Computed values

r²SCAN+rVV10 run on initially bare Ir(100), after adsorbing 0.9 I per nm², reaction 1/2 I2(g) → I(surface), 1.18 nm² cell (remark: this method missed its lab check) finished: mean ΔE_rxn from zero up to this coverage = -2.79 eV
rev-vdW-DF2//r²SCAN+rVV10 run on initially bare Au(100), after adsorbing 8.9 F per nm², reaction 1/2 F2(g) → F(surface), 1.34 nm² cell (remark: r2SCAN+rVV10 missed its lab check; a rebuilt layer, which a real surface needn't reach) finished: mean ΔE_rxn from zero up to this coverage = -1.76 eV, mean ΔE_rxn from 5.9 nm⁻² up to this coverage = -1.56 eV
RPBE//r²SCAN+rVV10 run on bare ZrN(100) following iodine adsorption, 2.4 × 10¹⁴ cm⁻² I added, reaction I(g) → I(surface), periodic surface cell, 0.84 nm² in area (remark: not checked against measurements) finished: mean ΔE_rxn from zero up to this coverage = -2.95 eV
rev-vdW-DF2//r²SCAN+rVV10 run on initially clean GaN(10-10) with 1.0 adsorbed HBr molecules per nm², reaction HBr(g) → HBr(surface, split or whole), periodic surface cell, 0.99 nm² in area (remark: not checked against measurements) finished: mean ΔE_rxn from zero up to this coverage = -3.00 eV